Computed values

r²SCAN predicts that HfTa4Nb3 (P4/mmm) has a formation energy per atom of 0.06 eV/atom.
r²SCAN gives TaPd₅Cu₂ (I4/mmm, tetragonal) (remark: metallic, and in good metals electrons carry most of the heat) a B/G of 2.59, a compressional wave velocity of 4.90 km/s, a shear-wave speed c_s of 2.48 km/s, an average acoustic velocity of 2.78 km/s, a Debye temperature θ_D of 341 K and a minimum phonon thermal conductivity of 0.93 W/(m K).
r2SCAN with spin–orbit coupling predicts that Zr₆AsCl₁₅ (Im3̄m, cubic) has a valence-band spin splitting Δ_v of 0.00 meV, a k-linear spin-splitting coefficient of the valence band of 0.00 eV Å, an energy separation of the spin-split conduction bands of 0.00 meV and a CB spin-splitting coefficient α of 0.00 eV Å.
r2SCAN+U gives Ca2ZnPuO6 (P21/c) an average QTAIM atomic volume of Ca of 11.8 Å³, an average QTAIM atomic volume of Zn of 8.8 Å³, an average QTAIM atomic volume of Pu of 13.5 Å³ and an average QTAIM atomic volume of O of 13.5 Å³.
r²SCAN gives Li2CrUSe4 (P2/m) a Cr 3d partial density of states at the Fermi level per eV per Cr atom of 0.42, a U 6d partial density of states at the Fermi level per eV per U atom of 0.080, a U 5f partial density of states at the Fermi level per eV per U atom of 1.10 and a Se 4p partial density of states at the Fermi level per eV per Se atom of 0.087.
r²SCAN predicts that ordered Ba₀.₅Sr₀.₅Mg (P4/mmm, tetragonal) has a nearest-neighbour Ba–Mg distance of 3.71 Å and a nearest-neighbour Sr–Mg distance of 3.71 Å.
r²SCAN predicts that Y₃Mg₃PdGe₂ (P6̄2m, hexagonal) has a magnitude of C_Q(Ge) of 22.6 MHz and a maximum germanium nuclear quadrupole resonance (NQR) frequency of 3.76 MHz.
r²SCAN predicts that Ta3Mn (P4/mmm) has an optical dielectric constant (real part, 633 nm) of 0.03 and an optical dielectric constant (imaginary part, 633 nm) of 24.